RhCuSe4 (P2/m, monoclinic); PBEsol+DMFT; highest long-lived on-site d-electron moment in the paramagnetic (PM) phase 0.029 μB; largest instantaneous d-shell moment m_inst 1.197 μB; effective mass enhancement 1.025
(001) LaGa3 surface (C2/m, monoclinic), 20.8 Å film; BEEF-vdW; WF 4.01 eV
CsSnSb (P3m1, trigonal), substitutional Se on the Sb site, 1 in 9; PBEsol (remark: doubtful); total spin magnetic moment of the cell 0.153 μB; maximum local spin moment 0.009 μB
α-V2O5 (Pmmn, orthorhombic); SOGGA; orientationally averaged effective hole mass (harmonic average) 3.857 m_e
(001) CoTeO3 surface (Pnma, orthorhombic), 10.5 Å film; HSE06 (remark: not the ground state); VBM depth below vacuum 6.54 eV
Sc2ZrPd (P4/mmm, tetragonal); vdW-DF3-opt2; N(E) within ~0.4 eV of EF 1.107 states/eV per atom
Cu2ZnGeTe4 (I-42m), Nb substituting for Cu, 1 in 8; PBEsol (remark: doubtful: the moment doesn't fit the electron count, so bands are partly filled on this k-mesh); total spin magnetic moment of the cell 0.646 μB; maximum local spin moment 0.439 μB
GaAlAsSb (Pmm2, orthorhombic); r2SCAN; ΔEf -0.38 eV/atom
(100) BaZn2Bi2 surface (I4/mmm, tetragonal), 10.0 Å film; BLYP; N(E) within ~0.2 eV of EF 0.188 states/eV per atom
Cu2VS4, Cl substituting for S in a sheet, 1 in 16; r2SCAN; N(E) within ~0.4 eV of EF 0.502 states/eV per atom; electron spin polarization in an energy window around EF -26.04 %; total spin magnetic moment of the cell 2.741 μB; maximum local spin moment 0.186 μB
InTaO4 (C2/m, monoclinic); r2SCAN; lattice constant a 13.28 angstrom; lattice parameter b 3.895 angstrom; lattice parameter c 6.963 angstrom; density ρ 6.955 g/cm^3; average nearest-neighbour interatomic distance 1.949 angstrom; lattice angle β of the conventional cell 107.5 deg
Ti7CuAl6 (P2/m, monoclinic); PBEsol; N(E) within ~0.4 eV of EF 0.924 states/eV per atom